Computed values

We ran DFT (LDA) on ordered Hf0.5Zr0.5O2 (P-4m2) and found that its average volume per atom is 10.7 Å³ per atom.
We ran DFT (PBE) on Pb2NBr (R-3m) and found that its density of electronic states g(E) within roughly 0.2 eV on either side of the Fermi level is 0.131 states/eV per atom.
When Zn3PBi (Pmm2) (+1.6% isotropic strain within the (001) plane) is calculated with WC, the density of electronic states g(E) within roughly 0.2 eV on either side of the Fermi level is 0.227 states/eV per atom and the mean in-plane stress (negative in compression) is 0.706 GPa.
When In4Al2N4AsP (Cm) is calculated with DFT (r2SCAN), the lattice parameter a is 13.24 Å, the cell parameter along the b axis is 3.694 Å, the unit-cell parameter c is 8.759 Å, the density ρ is 5.432 g cm⁻³, the ⟨d_NN⟩ is 2.089 Å and the conventional-cell β is 105.5 deg.
We ran DFT (r2SCAN) on a free-standing 2D crystal of As2Te3 (arsenic telluride) (uniaxial strain of +1.5% parallel to the shortest primitive vector) and found that its EA is 4.35 eV.
When BaSrSnTiO6 (Pmmm) is calculated with MACE-MPA-0 (machine-learned potential), the frequency of the lowest Γ-point optical mode (negative values denote imaginary frequencies) is -250.7 cm^-1.
When GaPb2BiO6 (gallium lead bismuth oxide) (Fm-3m) (at the lattice parameters of ScPb2BiO6) is calculated with DFT (PBE), the ⟨d_NN⟩ is 2.228 Å and the mean Ga-site bond distance (CN = 6) is 2.030 Å.
When In2NSb (R3m) is calculated with DFT (LDA), the density of electronic states g(E) within roughly 0.2 eV on either side of the Fermi level is 0.334 states/eV per atom and the average Fermi velocity is 5.196 10⁵ m/s.